Simulation summary

With HSE06, we obtain for ordered Mg0.25Zn0.75WO4 [No. 5] a volume of 11.1 Å³/atom. Calculations on GaAuCa2 [No. 38] with PBEsol yield a volume of 25.0 Å³/atom.